Calculated properties

Crystal	System	Theory	Remark	Result
the gas-phase protolysis Zr(NH2)Cl3 + NH3 → Zr(NH2)2Cl2 + HCl	-	transition-state theory with Eckart tunneling on PBE0-D3(BJ)//ωB97X-D3(BJ)	the same calculation in ωB97M-V missed its lab check on rates; a lower saddle may exist	log10 of the rate constant in cm³ molecule⁻¹ s⁻¹ (100 °C, high-pressure limit) -25.2; log10 of the rate constant in cm³ molecule⁻¹ s⁻¹ (200 °C, high-pressure limit) -22.8; log10 of the rate constant in cm³ molecule⁻¹ s⁻¹ (300 °C, high-pressure limit) -21.1; log10 of the rate constant in cm³ molecule⁻¹ s⁻¹ (400 °C, high-pressure limit) -20.0
homogeneous gas reaction in which RhCl3 and SiH2Cl2 swap ligands to yield RhHCl2 and SiHCl3	-	transition-state theory with Eckart tunneling on PW6B95-D3(BJ)//ωB97X-D3(BJ)	not checked against measurements; in ωB97M-V at 300 °C it's limited by collisions, so only an upper bound; a ground state's spin is unsure; needs a change of spin, so may be far slower; overstated, as the saddle lies below the reactants; a second search found a slower path, over a saddle	log10 of the rate constant in cm³ molecule⁻¹ s⁻¹ (100 °C, singlet path, high-pressure limit) -9.6; log10 of the rate constant in cm³ molecule⁻¹ s⁻¹ (200 °C, singlet path, high-pressure limit) -9.5; log10 of the rate constant in cm³ molecule⁻¹ s⁻¹ (300 °C, singlet path, high-pressure limit) -9.7; log10 of the rate constant in cm³ molecule⁻¹ s⁻¹ (400 °C, singlet path, high-pressure limit) -10.3
gas-phase reaction W(CH3)6 + HCl → W(CH3)5Cl + CH4	-	transition-state theory with Eckart tunneling on ωB97M-V//ωB97X-D3(BJ)	this method missed its lab check on rates	log10 of the rate constant in cm³ molecule⁻¹ s⁻¹ (100 °C, high-pressure limit) -19.1; log10 of the rate constant in cm³ molecule⁻¹ s⁻¹ (200 °C, high-pressure limit) -18.0; log10 of the rate constant in cm³ molecule⁻¹ s⁻¹ (300 °C, high-pressure limit) -17.3; log10 of the rate constant in cm³ molecule⁻¹ s⁻¹ (400 °C, high-pressure limit) -16.7
the gas-phase protolysis NbHF4 + H2 → NbH2F3 + HF	-	transition-state theory with Eckart tunneling on r²SCAN-D4//ωB97X-D3(BJ)	the same calculation in ωB97M-V missed its lab check on rates	log10 of the rate constant in cm³ molecule⁻¹ s⁻¹ (100 °C, high-pressure limit) -33.0; log10 of the rate constant in cm³ molecule⁻¹ s⁻¹ (200 °C, high-pressure limit) -28.0; log10 of the rate constant in cm³ molecule⁻¹ s⁻¹ (300 °C, high-pressure limit) -25.0; log10 of the rate constant in cm³ molecule⁻¹ s⁻¹ (400 °C, high-pressure limit) -23.0
protonolysis reaction IrCl3 + HN(CH3)2 → Ir(N(CH3)2)Cl2 + HCl in the gas phase	-	transition-state theory with Eckart tunneling on r²SCAN-D4//ωB97X-D3(BJ)	the same calculation in ωB97M-V missed its lab check on rates; needs a change of spin, so may be far slower; overstated, as the saddle lies below the reactants; the pair may be trapped as a complex; strong spin-orbit coupling is left out	log10 of the rate constant in cm³ molecule⁻¹ s⁻¹ (100 °C, triplet path, high-pressure limit) -10.0; log10 of the rate constant in cm³ molecule⁻¹ s⁻¹ (200 °C, triplet path, high-pressure limit) -10.8; log10 of the rate constant in cm³ molecule⁻¹ s⁻¹ (300 °C, triplet path, high-pressure limit) -11.4; log10 of the rate constant in cm³ molecule⁻¹ s⁻¹ (400 °C, triplet path, high-pressure limit) -11.8
gas-phase reaction WF6 + PH3 → W(PH2)F5 + HF	-	transition-state theory with Eckart tunneling on r²SCAN-D4//ωB97X-D3(BJ)	the same calculation in ωB97M-V missed its lab check on rates	log10 of the rate constant in cm³ molecule⁻¹ s⁻¹ (100 °C, high-pressure limit) -35.0; log10 of the rate constant in cm³ molecule⁻¹ s⁻¹ (200 °C, high-pressure limit) -30.4; log10 of the rate constant in cm³ molecule⁻¹ s⁻¹ (300 °C, high-pressure limit) -27.3; log10 of the rate constant in cm³ molecule⁻¹ s⁻¹ (400 °C, high-pressure limit) -25.1
the gas-phase oxidative addition Rh(C2H4)2(acac) + HI → RhH(C2H4)2(acac)I	acac: acetylacetonate	transition-state theory with Eckart tunneling on ωB97M-V//ωB97X-D3(BJ)	this method missed its lab check on rates; part of the path wasn't followed, so the barrier may be higher; may be far slower at low pressure	log10 of the rate constant in cm³ molecule⁻¹ s⁻¹ (100 °C, high-pressure limit) -16.2; log10 of the rate constant in cm³ molecule⁻¹ s⁻¹ (200 °C, high-pressure limit) -15.7; log10 of the rate constant in cm³ molecule⁻¹ s⁻¹ (300 °C, high-pressure limit) -15.3; log10 of the rate constant in cm³ molecule⁻¹ s⁻¹ (400 °C, high-pressure limit) -15.0
gas-phase protolysis Ti(CH3)2Cp2 + HCOOH → Ti(HCOO)(CH3)2Cp + CpH	-	transition-state theory with Eckart tunneling on ωB97M-V//ωB97X-D3(BJ)	this method missed its lab check on rates; part of the path wasn't followed, so the barrier may be higher	log10 of the rate constant in cm³ molecule⁻¹ s⁻¹ (100 °C, high-pressure limit) -28.2; log10 of the rate constant in cm³ molecule⁻¹ s⁻¹ (200 °C, high-pressure limit) -25.4; log10 of the rate constant in cm³ molecule⁻¹ s⁻¹ (300 °C, high-pressure limit) -23.5; log10 of the rate constant in cm³ molecule⁻¹ s⁻¹ (400 °C, high-pressure limit) -22.1
the gas-phase reaction MoO2Br2 + SiCl(OSiH3)3 → MoO(OSi(OSiH3)3)Br2Cl	second reactant: a molecular model of a chloride; surface modeled: silica	transition-state theory with Eckart tunneling on PW6B95-D3(BJ)//ωB97X-D3(BJ)	not checked against measurements; another of the model's groups binds in the highest saddle, which may lie too low	log10 of the rate constant in cm³ molecule⁻¹ s⁻¹ (100 °C, high-pressure limit) -26.3; log10 of the rate constant in cm³ molecule⁻¹ s⁻¹ (200 °C, high-pressure limit) -24.5; log10 of the rate constant in cm³ molecule⁻¹ s⁻¹ (300 °C, high-pressure limit) -23.2; log10 of the rate constant in cm³ molecule⁻¹ s⁻¹ (400 °C, high-pressure limit) -22.3
gas-phase reaction MoO2Cl2 + CH3SH → MoO2(CH3S)Cl + HCl	-	transition-state theory with Eckart tunneling on r²SCAN-D4//ωB97X-D3(BJ)	the same calculation in ωB97M-V missed its lab check on rates	log10 of the rate constant in cm³ molecule⁻¹ s⁻¹ (100 °C, high-pressure limit) -20.6; log10 of the rate constant in cm³ molecule⁻¹ s⁻¹ (200 °C, high-pressure limit) -19.3; log10 of the rate constant in cm³ molecule⁻¹ s⁻¹ (300 °C, high-pressure limit) -18.4; log10 of the rate constant in cm³ molecule⁻¹ s⁻¹ (400 °C, high-pressure limit) -17.8
gas-phase reaction Mo(cyclo[CH2CHCHCHCHCHCH])(CO)2 + Si(OH)(CH3)(OSiH3)2 → MoH(cyclo[CH2CHCHCHCHCHCH])(OSi(CH3)(OSiH3)2)(CO)2	second reactant: a molecular model of a silanol beside a methyl; surface modeled: a low-k organosilicate	transition-state theory with Eckart tunneling on r²SCAN-D4//ωB97X-D3(BJ)	not checked against measurements	log10 of the rate constant in cm³ molecule⁻¹ s⁻¹ (100 °C, high-pressure limit) -13.9; log10 of the rate constant in cm³ molecule⁻¹ s⁻¹ (200 °C, high-pressure limit) -14.5; log10 of the rate constant in cm³ molecule⁻¹ s⁻¹ (300 °C, high-pressure limit) -15.0; log10 of the rate constant in cm³ molecule⁻¹ s⁻¹ (400 °C, high-pressure limit) -15.2
homogeneous gas reaction in which WH3Br2 and SiH4 swap ligands to yield WH4Br and SiH3Br	-	transition-state theory with Eckart tunneling on r²SCAN-D4//ωB97X-D3(BJ)	not checked against measurements; strong spin-orbit coupling is left out	log10 of the rate constant in cm³ molecule⁻¹ s⁻¹ (100 °C, high-pressure limit) -21.2; log10 of the rate constant in cm³ molecule⁻¹ s⁻¹ (200 °C, high-pressure limit) -19.6; log10 of the rate constant in cm³ molecule⁻¹ s⁻¹ (300 °C, high-pressure limit) -18.6; log10 of the rate constant in cm³ molecule⁻¹ s⁻¹ (400 °C, high-pressure limit) -17.8
homogeneous gas reaction in which SiHBr3 and SiH4 swap ligands to yield SiH2Br2 and SiH3Br	-	transition-state theory with Eckart tunneling on r²SCAN-D4//ωB97X-D3(BJ)	not checked against measurements	log10 of the rate constant in cm³ molecule⁻¹ s⁻¹ (100 °C, high-pressure limit) -37.5; log10 of the rate constant in cm³ molecule⁻¹ s⁻¹ (200 °C, high-pressure limit) -32.3; log10 of the rate constant in cm³ molecule⁻¹ s⁻¹ (300 °C, high-pressure limit) -28.9; log10 of the rate constant in cm³ molecule⁻¹ s⁻¹ (400 °C, high-pressure limit) -26.4
gas-phase reaction WO(NH2)3Cl + NH3 → WO(NH2)4 + HCl	-	transition-state theory with Eckart tunneling on PBE0-D3(BJ)//ωB97X-D3(BJ)	the same calculation in ωB97M-V missed its lab check on rates	log10 of the rate constant in cm³ molecule⁻¹ s⁻¹ (100 °C, high-pressure limit) -23.1; log10 of the rate constant in cm³ molecule⁻¹ s⁻¹ (200 °C, high-pressure limit) -20.2; log10 of the rate constant in cm³ molecule⁻¹ s⁻¹ (300 °C, high-pressure limit) -18.5; log10 of the rate constant in cm³ molecule⁻¹ s⁻¹ (400 °C, high-pressure limit) -17.5
homogeneous gas reaction in which WOF4 and SiCl4 swap ligands to yield WOClF3 and SiCl3F	-	transition-state theory with Eckart tunneling on CCSD(T)//ωB97X-D3(BJ)	not checked against measurements; part of the path wasn't followed, so the barrier may be higher; its basis overbinds saddles with such heavy atoms, so the barrier is probably too low	log10 of the rate constant in cm³ molecule⁻¹ s⁻¹ (100 °C, high-pressure limit) -25.4; log10 of the rate constant in cm³ molecule⁻¹ s⁻¹ (200 °C, high-pressure limit) -23.2; log10 of the rate constant in cm³ molecule⁻¹ s⁻¹ (300 °C, high-pressure limit) -21.7; log10 of the rate constant in cm³ molecule⁻¹ s⁻¹ (400 °C, high-pressure limit) -20.6
the gas-phase protolysis RuF5 + CH3CH2OH → Ru(CH3CH2O)F4 + HF	-	transition-state theory with Eckart tunneling on ωB97M-V//ωB97X-D3(BJ)	this method missed its lab check on rates; in ωB97M-V at 300 °C it's limited by collisions, so only an upper bound; overstated, as the saddle lies below the reactants	log10 of the rate constant in cm³ molecule⁻¹ s⁻¹ (100 °C, high-pressure limit) -9.4; log10 of the rate constant in cm³ molecule⁻¹ s⁻¹ (200 °C, high-pressure limit) -9.4; log10 of the rate constant in cm³ molecule⁻¹ s⁻¹ (300 °C, high-pressure limit) -9.4; log10 of the rate constant in cm³ molecule⁻¹ s⁻¹ (400 °C, high-pressure limit) -9.3
gas-phase proton-transfer ligand exchange between MoO2Br2 and CH3C(O)OH forming MoO2(CH3C(O)O)Br + HBr	-	transition-state theory with Eckart tunneling on r²SCAN-D4//ωB97X-D3(BJ)	the same calculation in ωB97M-V missed its lab check on rates	log10 of the rate constant in cm³ molecule⁻¹ s⁻¹ (100 °C, high-pressure limit) -18.9; log10 of the rate constant in cm³ molecule⁻¹ s⁻¹ (200 °C, high-pressure limit) -18.1; log10 of the rate constant in cm³ molecule⁻¹ s⁻¹ (300 °C, high-pressure limit) -17.5; log10 of the rate constant in cm³ molecule⁻¹ s⁻¹ (400 °C, high-pressure limit) -17.1
gas-phase reaction SnCl4 + PH3 → Sn(PH2)Cl3 + HCl	-	transition-state theory with Eckart tunneling on ωB97M-V//ωB97X-D3(BJ)	this method missed its lab check on rates	log10 of the rate constant in cm³ molecule⁻¹ s⁻¹ (100 °C, high-pressure limit) -29.7; log10 of the rate constant in cm³ molecule⁻¹ s⁻¹ (200 °C, high-pressure limit) -26.1; log10 of the rate constant in cm³ molecule⁻¹ s⁻¹ (300 °C, high-pressure limit) -23.7; log10 of the rate constant in cm³ molecule⁻¹ s⁻¹ (400 °C, high-pressure limit) -22.0
gas-phase reaction GeCl3F + HF → GeCl2F2 + HCl	-	transition-state theory with Eckart tunneling on ωB97M-V//ωB97X-D3(BJ)	this method missed its lab check on rates	log10 of the rate constant in cm³ molecule⁻¹ s⁻¹ (100 °C, high-pressure limit) -27.2; log10 of the rate constant in cm³ molecule⁻¹ s⁻¹ (200 °C, high-pressure limit) -24.2; log10 of the rate constant in cm³ molecule⁻¹ s⁻¹ (300 °C, high-pressure limit) -22.3; log10 of the rate constant in cm³ molecule⁻¹ s⁻¹ (400 °C, high-pressure limit) -20.9
homogeneous gas reaction in which Mo(CH2CHCH2)4 and SiH2Cl2 swap ligands to yield Mo(CH2CHCH2)3Cl and SiH2ClCH2CHCH2	-	transition-state theory with Eckart tunneling on PBE0-D3(BJ)//ωB97X-D3(BJ)	not checked against measurements; part of the path wasn't followed, so the barrier may be higher	log10 of the rate constant in cm³ molecule⁻¹ s⁻¹ (100 °C, high-pressure limit) -29.7; log10 of the rate constant in cm³ molecule⁻¹ s⁻¹ (200 °C, high-pressure limit) -26.5; log10 of the rate constant in cm³ molecule⁻¹ s⁻¹ (300 °C, high-pressure limit) -24.4; log10 of the rate constant in cm³ molecule⁻¹ s⁻¹ (400 °C, high-pressure limit) -22.9
gas-phase reaction Ru(cymene)(chd) + CH3 → Ru(cyclo[C(C(CH3)2)CHCHC(CH3)CHCH])(chd) + CH4	chd: 1,3-cyclohexadiene, cymene: p-cymene	transition-state theory with Eckart tunneling on r²SCAN-D4//ωB97X-D3(BJ)	not checked against measurements	log10 of the rate constant in cm³ molecule⁻¹ s⁻¹ (100 °C, high-pressure limit) -15.1; log10 of the rate constant in cm³ molecule⁻¹ s⁻¹ (200 °C, high-pressure limit) -14.8; log10 of the rate constant in cm³ molecule⁻¹ s⁻¹ (300 °C, high-pressure limit) -14.5; log10 of the rate constant in cm³ molecule⁻¹ s⁻¹ (400 °C, high-pressure limit) -14.3
gas-phase OA reaction Rh(C2H4)2(acac) + CH3OH ⟶ RhH(C2H4)2(CH3O)(acac)	acac: acetylacetonate	transition-state theory with Eckart tunneling on PW6B95-D3(BJ)//ωB97X-D3(BJ)	the same calculation in ωB97M-V missed its lab check on rates; may be far slower at low pressure	log10 of the rate constant in cm³ molecule⁻¹ s⁻¹ (100 °C, high-pressure limit) -37.7; log10 of the rate constant in cm³ molecule⁻¹ s⁻¹ (200 °C, high-pressure limit) -32.9; log10 of the rate constant in cm³ molecule⁻¹ s⁻¹ (300 °C, high-pressure limit) -29.6; log10 of the rate constant in cm³ molecule⁻¹ s⁻¹ (400 °C, high-pressure limit) -27.3
addition channel of the gas-phase MoO2Br2 + HBr reaction leading to MoO(OH)Br3	-	transition-state theory with Eckart tunneling on CCSD(T)//ωB97X-D3(BJ)	not checked against measurements; part of the path wasn't followed, so the barrier may be higher; may be far slower at low pressure; its basis overbinds saddles with such heavy atoms, so the barrier is probably too low	log10 of the rate constant in cm³ molecule⁻¹ s⁻¹ (100 °C, high-pressure limit) -22.4; log10 of the rate constant in cm³ molecule⁻¹ s⁻¹ (200 °C, high-pressure limit) -20.6; log10 of the rate constant in cm³ molecule⁻¹ s⁻¹ (300 °C, high-pressure limit) -19.4; log10 of the rate constant in cm³ molecule⁻¹ s⁻¹ (400 °C, high-pressure limit) -18.5
the gas-phase oxygen transfer PtCl2(CO)2 + N2O → PtOCl2(CO)2 + N2	-	transition-state theory with Eckart tunneling on PW6B95-D3(BJ)//ωB97X-D3(BJ)	the same calculation in ωB97M-V missed its lab check on rates; a lower saddle may exist; needs a change of spin, so may be far slower; a path in another spin may be far faster; strong spin-orbit coupling is left out; a far lower saddle may exist	log10 of the rate constant in cm³ molecule⁻¹ s⁻¹ (100 °C, triplet path, high-pressure limit) -56.1; log10 of the rate constant in cm³ molecule⁻¹ s⁻¹ (200 °C, triplet path, high-pressure limit) -46.8; log10 of the rate constant in cm³ molecule⁻¹ s⁻¹ (300 °C, triplet path, high-pressure limit) -40.8; log10 of the rate constant in cm³ molecule⁻¹ s⁻¹ (400 °C, triplet path, high-pressure limit) -36.5
oxidative addition reaction CoCl2 + SiH2Cl2 → Co(SiH2Cl)Cl3 in the gas phase	-	transition-state theory with Eckart tunneling on ωB97M-V//ωB97X-D3(BJ)	this method missed its lab check on rates; needs a change of spin, so may be far slower; may be far slower at low pressure; a path in another spin may be far faster	log10 of the rate constant in cm³ molecule⁻¹ s⁻¹ (100 °C, sextet path, high-pressure limit) -69.9; log10 of the rate constant in cm³ molecule⁻¹ s⁻¹ (200 °C, sextet path, high-pressure limit) -57.9; log10 of the rate constant in cm³ molecule⁻¹ s⁻¹ (300 °C, sextet path, high-pressure limit) -50.0; log10 of the rate constant in cm³ molecule⁻¹ s⁻¹ (400 °C, sextet path, high-pressure limit) -44.5
gas-phase reaction SiHFI2 + HF → SiF2I2 + H2	-	transition-state theory with Eckart tunneling on CCSD(T)//ωB97X-D3(BJ)	the same calculation in ωB97M-V missed its lab check on rates; its basis overbinds saddles with such heavy atoms, so the barrier is probably too low	log10 of the rate constant in cm³ molecule⁻¹ s⁻¹ (100 °C, high-pressure limit) -33.7; log10 of the rate constant in cm³ molecule⁻¹ s⁻¹ (200 °C, high-pressure limit) -29.4; log10 of the rate constant in cm³ molecule⁻¹ s⁻¹ (300 °C, high-pressure limit) -26.6; log10 of the rate constant in cm³ molecule⁻¹ s⁻¹ (400 °C, high-pressure limit) -24.6
vapor-phase oxidative addition of PH3 at the metal center of Ru(dmbd)(CO)2 leading to RuH(dmbd)(PH2)(CO)2	dmbd: 2,3-dimethylbutadiene	transition-state theory with Eckart tunneling on r²SCAN-D4//ωB97X-D3(BJ)	the same calculation in ωB97M-V missed its lab check on rates; a lower saddle may exist; overstated, as the saddle lies below the reactants; may be far slower at low pressure; the pair may be trapped as a complex	log10 of the rate constant in cm³ molecule⁻¹ s⁻¹ (100 °C, high-pressure limit) -9.4; log10 of the rate constant in cm³ molecule⁻¹ s⁻¹ (200 °C, high-pressure limit) -9.8; log10 of the rate constant in cm³ molecule⁻¹ s⁻¹ (300 °C, high-pressure limit) -10.4; log10 of the rate constant in cm³ molecule⁻¹ s⁻¹ (400 °C, high-pressure limit) -10.8
gas-phase protolysis Sc(Me-amd)3 + N2H4 → Sc(Me-amd)2(NH2NH) + HMe-amd	HMe-amd: N,N'-dimethylacetamidine, Me-amd: N,N'-dimethylacetamidinate	transition-state theory with Eckart tunneling on PW6B95-D3(BJ)//ωB97X-D3(BJ)	the same calculation in ωB97M-V missed its lab check on rates; overstated, as the saddle lies below the reactants	log10 of the rate constant in cm³ molecule⁻¹ s⁻¹ (100 °C, high-pressure limit) -14.5; log10 of the rate constant in cm³ molecule⁻¹ s⁻¹ (200 °C, high-pressure limit) -13.4; log10 of the rate constant in cm³ molecule⁻¹ s⁻¹ (300 °C, high-pressure limit) -13.6; log10 of the rate constant in cm³ molecule⁻¹ s⁻¹ (400 °C, high-pressure limit) -13.8
the gas-phase ligand exchange MoO2Cl2 + BBr3 → MoO2BrCl + BBr2Cl	-	transition-state theory with Eckart tunneling on PW6B95-D3(BJ)//ωB97X-D3(BJ)	not checked against measurements	log10 of the rate constant in cm³ molecule⁻¹ s⁻¹ (100 °C, high-pressure limit) -19.8; log10 of the rate constant in cm³ molecule⁻¹ s⁻¹ (200 °C, high-pressure limit) -18.8; log10 of the rate constant in cm³ molecule⁻¹ s⁻¹ (300 °C, high-pressure limit) -18.2; log10 of the rate constant in cm³ molecule⁻¹ s⁻¹ (400 °C, high-pressure limit) -17.7
gas-phase protolysis Ru(Me-amd)2(CO)2 + CH3CH(CH3)OH → Ru(CH3CH(CH3)O)(Me-amd)(CO)2 + HMe-amd	HMe-amd: N,N'-dimethylacetamidine, Me-amd: N,N'-dimethylacetamidinate	transition-state theory with Eckart tunneling on r²SCAN-D4//ωB97X-D3(BJ)	the same calculation in ωB97M-V missed its lab check on rates	log10 of the rate constant in cm³ molecule⁻¹ s⁻¹ (100 °C, high-pressure limit) -21.7; log10 of the rate constant in cm³ molecule⁻¹ s⁻¹ (200 °C, high-pressure limit) -19.2; log10 of the rate constant in cm³ molecule⁻¹ s⁻¹ (300 °C, high-pressure limit) -18.5; log10 of the rate constant in cm³ molecule⁻¹ s⁻¹ (400 °C, high-pressure limit) -18.2
gas-phase proton-transfer ligand exchange between MoO2F2 and CH3CH(CH3)OH forming MoO2(CH3CH(CH3)O)F + HF	-	transition-state theory with Eckart tunneling on PBE0-D3(BJ)//ωB97X-D3(BJ)	the same calculation in ωB97M-V missed its lab check on rates	log10 of the rate constant in cm³ molecule⁻¹ s⁻¹ (100 °C, high-pressure limit) -15.4; log10 of the rate constant in cm³ molecule⁻¹ s⁻¹ (200 °C, high-pressure limit) -15.4; log10 of the rate constant in cm³ molecule⁻¹ s⁻¹ (300 °C, high-pressure limit) -15.4; log10 of the rate constant in cm³ molecule⁻¹ s⁻¹ (400 °C, high-pressure limit) -15.4
gas-phase protolysis Pt(CH3)3Cp + PH3 → Pt(CH3)2(PH2)Cp + CH4	-	transition-state theory with Eckart tunneling on ωB97M-V//ωB97X-D3(BJ)	this method missed its lab check on rates	log10 of the rate constant in cm³ molecule⁻¹ s⁻¹ (100 °C, high-pressure limit) -39.0; log10 of the rate constant in cm³ molecule⁻¹ s⁻¹ (200 °C, high-pressure limit) -33.7; log10 of the rate constant in cm³ molecule⁻¹ s⁻¹ (300 °C, high-pressure limit) -30.2; log10 of the rate constant in cm³ molecule⁻¹ s⁻¹ (400 °C, high-pressure limit) -27.7